DFT results

In3Te4 (space group R-3m); r2SCAN+rVV10; single-layer strain on separation from the parent crystal: -0.3 %; d_interlayer (bulk): 13.67 Å; minimum interatomic separation between neighbouring layers: 4.03 Å